crystal & case & method & remark & result \\
\hline
isolated neutral Mo–Lu atom pair & lowest electronic state found, classical scattering by the repulsive part of the potential, Mo striking Lu at rest, by laboratory energy & scalar-relativistic r2SCAN & not checked against measurements & elastic stopping cross section at 155 eV 332 eV Å²; elastic stopping cross section at 465 eV 665 eV Å²; elastic stopping cross section at 1548 eV 1310 eV Å²; elastic stopping cross section at 4645 eV 2210 eV Å² \\
an isolated pair of neutral Ti and Lu atoms & lowest electronic state found, classical scattering by the repulsive part of the potential, Lu striking Ti at rest, by laboratory energy & scalar-relativistic r2SCAN & not checked against measurements & elastic stopping cross section at 466 eV 626 eV Å²; elastic stopping cross section at 1397 eV 1200 eV Å²; elastic stopping cross section at 4655 eV 2260 eV Å²; elastic stopping cross section at 13966 eV 3620 eV Å² \\
isolated neutral Ca–Os atom pair & lowest electronic state found, classical scattering by the repulsive part of the potential, Os striking Ca at rest, by laboratory energy & scalar-relativistic r2SCAN & not checked against measurements & elastic stopping cross section at 575 eV 671 eV Å²; elastic stopping cross section at 1724 eV 1300 eV Å²; elastic stopping cross section at 5746 eV 2450 eV Å²; elastic stopping cross section at 17239 eV 3870 eV Å² \\
isolated neutral Ca–Ag atom pair & lowest electronic state found, classical scattering by the repulsive part of the potential, Ag striking Ca at rest, by laboratory energy & scalar-relativistic r2SCAN & not checked against measurements & elastic stopping cross section at 369 eV 593 eV Å²; elastic stopping cross section at 1107 eV 1090 eV Å²; elastic stopping cross section at 3691 eV 1990 eV Å²; elastic stopping cross section at 11074 eV 2990 eV Å² \\
isolated neutral He–Zn atom pair & lowest electronic state found, classical scattering by the repulsive part of the potential, Zn striking He at rest, by laboratory energy & scalar-relativistic r2SCAN & not checked against measurements & elastic stopping cross section at 1733 eV 235 eV Å²; elastic stopping cross section at 5200 eV 331 eV Å²; elastic stopping cross section at 17334 eV 432 eV Å²; elastic stopping cross section at 52003 eV 470 eV Å² \\
isolated neutral Cr–Y atom pair & lowest electronic state found, classical scattering by the repulsive part of the potential, Y striking Cr at rest, by laboratory energy & scalar-relativistic r2SCAN & not checked against measurements & elastic stopping cross section at 271 eV 475 eV Å²; elastic stopping cross section at 813 eV 905 eV Å²; elastic stopping cross section at 2710 eV 1660 eV Å²; elastic stopping cross section at 8130 eV 2510 eV Å² \\
isolated neutral B–O atom pair & lowest electronic state found, classical scattering by the repulsive part of the potential, O striking B at rest, by laboratory energy & scalar-relativistic r2SCAN & not checked against measurements & elastic stopping cross section at 248 eV 135 eV Å²; elastic stopping cross section at 744 eV 201 eV Å²; elastic stopping cross section at 2480 eV 232 eV Å²; elastic stopping cross section at 7440 eV 225 eV Å² \\
isolated neutral Sc–Sn atom pair & lowest electronic state found, classical scattering by the repulsive part of the potential, Sc striking Sn at rest, by laboratory energy & scalar-relativistic r2SCAN & not checked against measurements & elastic stopping cross section at 138 eV 255 eV Å²; elastic stopping cross section at 414 eV 454 eV Å²; elastic stopping cross section at 1379 eV 783 eV Å²; elastic stopping cross section at 4136 eV 1190 eV Å² \\
an isolated pair of neutral Sb and Pt atoms & lowest electronic state found, classical scattering by the repulsive part of the potential, Pt striking Sb at rest, by laboratory energy & scalar-relativistic r2SCAN & not checked against measurements & elastic stopping cross section at 260 eV 700 eV Å²; elastic stopping cross section at 781 eV 1400 eV Å²; elastic stopping cross section at 2602 eV 2700 eV Å²; elastic stopping cross section at 7807 eV 4560 eV Å² \\
an isolated pair of neutral Al and Kr atoms & lowest electronic state found, classical scattering by the repulsive part of the potential, Kr striking Al at rest, by laboratory energy & scalar-relativistic r2SCAN & not checked against measurements & elastic stopping cross section at 411 eV 574 eV Å²; elastic stopping cross section at 1232 eV 933 eV Å²; elastic stopping cross section at 4106 eV 1510 eV Å²; elastic stopping cross section at 12317 eV 2070 eV Å² \\
an isolated pair of neutral Ga and Mo atoms & lowest electronic state found, classical scattering by the repulsive part of the potential, Mo striking Ga at rest, by laboratory energy & scalar-relativistic r2SCAN & not checked against measurements & elastic stopping cross section at 238 eV 494 eV Å²; elastic stopping cross section at 713 eV 916 eV Å²; elastic stopping cross section at 2376 eV 1660 eV Å²; elastic stopping cross section at 7128 eV 2700 eV Å² \\
an isolated pair of neutral Zn and Kr atoms & lowest electronic state found, classical scattering by the repulsive part of the potential, Kr striking Zn at rest, by laboratory energy & scalar-relativistic r2SCAN & not checked against measurements & elastic stopping cross section at 228 eV 446 eV Å²; elastic stopping cross section at 685 eV 820 eV Å²; elastic stopping cross section at 2282 eV 1540 eV Å²; elastic stopping cross section at 6845 eV 2380 eV Å² \\